DFT results

With DFT-PBEsol, we obtain for MgAl (space group Fd-3m) a formation energy of 0.0 eV/atom.
With DFT-PBE, we obtain for Zr3GeO8 (space group I-42m) a formation energy of -3.0 eV/atom.